When Mo2Ni3P (R-3m) is calculated with DFT (r2SCAN), the calculated band gap is 0.00 eV.